First-principles data

formula, space group, system, method, remark, result
Zn2SiO4 phase II, -, "Ca substitutional on Zn, 1 of 8 replaced", DFT-r2SCAN, -, lattice parameter along the a axis 7.085 angstrom; lattice constant c 6.495 angstrom; average distance from the dopant site to its 4 nearest neighbors 2.210 angstrom; relative variation of the volume per atom 2.857 %
BaTiO3, Amm2, "neutral Ti-on-Ba antisite, 30-atom cell, from the pure elements", DFT-PBEsol, doubtful, E_f 3.18 eV
CuAgSn8, C222, -, MACE-MPA-0 (machine-learned potential), -, formation enthalpy 0.03 eV per atom
Mg2HgSe3, Cc, "Ag substituting for Hg, 1 in 6", DFT-HSE06, -, ΔE_sub 1.60 eV
Ge1 O4 Si1, "Cm, #8", "B substitutional on Ge, 25% B doping", DFT (LDA), -, net spin magnetic moment per cell 1 μB; largest atomic spin magnetic moment 0.252 μB
Pd1 S8 Ti4, "I-4m2, #119", "neutral Pd antisite on the Ti site, supercell size: 26 atoms, reference: pure elements", optB88-vdW, doubtful: it includes the strain energy of another functional's geometry, E_f 3.58 eV
Sb1 Sc2 Se1, "Pnma, #62", "(100) face, thickness t = 16.9 Å", DFT-PBEsol, -, E_surf 1.30 J m-2
monoclinic fergusonite LuNbO4, -, "Sb substitutional on Lu, 25% Sb doping", HSE12s, -, theoretical width of the largest electronic gap close to E_F 3.528 eV; theoretical electronic gap between occupied and empty levels 3.528 eV